DFT results

1. Hf3TiCr8 (space group P3m1): r²SCAN net magnetization 0.00 μB/atom